First-principles data

[ωB97M-V without VV10//ωB97X-D3(BJ)] gaseous InMe2(acac), name: (acetylacetonato)dimethylindium: dipole moment = 1.76 D
[HISS + transition-state theory with r2SCAN prefactors] V_O in a-In-Ga-Zn-O (In:Ga:Zn = 2:1:1), 171-atom sample no. 7 (remark: a learned potential made the glass; not checked against measurements; the highest saddle's energy is only estimated; corrected for the glass's own relaxation): log₁₀ Dq (cm² s⁻¹), q = +2, at 100 °C = -19.7, log₁₀ Dq (cm² s⁻¹), q = +2, at 200 °C = -15.8, log₁₀ Dq (cm² s⁻¹), q = +2, at 300 °C = -13.3, log₁₀ Dq (cm² s⁻¹), q = +2, at 400 °C = -11.6
[PBEsol ΔSCF on r2SCAN+rVV10 geometries] NH2/NH3-terminated AlN(0001) (3:1, one adsorbate on each top Al atom), Cl atom (bonded to Al of the surface; accepting 4 H bonds from N) of reacted SiCl4 (split into Cl3H2NSi (with NH2 from the slab, with no bond to the surface) and Cl (on Al)), coverage 1.00 per nm² (remark: not checked against measurements; the slab has an unscreened polarization field; other products may be lower): Cl 2p3/2 core-electron binding energy shift (ΔCEBE) relative to Cl bound to Si in an isolated SiCl4 molecule = -3.72 eV
[r²SCAN] vacancy on the bcc W(310) surface, ideal cut (remark: not checked against measurements): energy of formation, E_f, measured from the bulk = 0.27 eV
[RPBE//r2SCAN+rVV10] α-cristobalite SiO2(101) with 4.9 single silanols per nm², etch step (*O)3Si(OH) + H2O(g) + NH3(g) → (*O)2Si(OH)2 + *OH + NH3(g) (H2O breaking the Si-O back bond, with NH3 as the proton's relay), 1.63 nm² cell (remark: r2SCAN+rVV10 missed its lab check on barriers): E_act (adsorbed reactants → TS) = 1.48 eV, saddle-point energy relative to the separated-reactant asymptote = 0.90 eV, ΔE‡_rev (adsorbed products → TS) = 0.23 eV
[CCSD(T)//ωB97X-D3(BJ)] dissociative ionization of gaseous SiHFBrI into SiHBrI + F⁺ + 2 e⁻ by electron impact (remark: not checked against measurements): thermodynamic energy threshold E_thr at 0 K = 23.76 eV
[ωB97M-V//ωB97X-D3(BJ)] the gas-phase dissociation GaMe2(CH2Ph)⁻ → GaMe2⁻ + CH2Ph (remark: not checked against measurements): energy of dissociation at 0 K = 1.92 eV
[r²SCAN] P63mc 4H-SiC with 1.56% substitution of C by Sb (7.6×10²⁰ cm⁻³), periodic array of neutral dopants, site beside 4 Si (hexagonal), at the undoped r2SCAN lattice, site symmetry 3m, no spin-orbit coupling (remark: not checked against measurements; another form is close in energy, and other methods may prefer it): Fermi level relative to the conduction band minimum in the rigid-band model of the undoped host with the same number of electrons = 0.290 eV, Fermi-level density of states N(EF) for the same number of electrons in rigid host bands = 5.7e+21 per eV per cm³